| Compound | Symmetry | Case | lab value | Theory | Remark | Result |
|---|---|---|---|---|---|---|
| wurtzite AlN(10-10) surface | P63mc | 5.4 Å thick layer | - | PET-MAD-S 1.6 (machine-learned potential) | - | surface formation energy 2.22 J m⁻² |
| wurtzite AlAs(10-10) surface | - | 10.4 Å thick layer | AlAs (F-43m): ionisation energy = 6 eV | AM05 | - | ionization potential (IP) 5.21 eV |
| TiTa2C3 | P-3m1 | S_{C} center (next to 6 Ta), site fraction 1/12 | - | PBEsol | - | near-Fermi-level density of states (DOS, window half-width ≈ 0.4 eV) 0.329 states/eV per atom |
| ordered FeSe0.5Te0.5 | P-6m2 | - | - | PBE | without LO-TO splitting | highest-frequency Γ mode without LO–TO splitting 190 cm⁻¹ |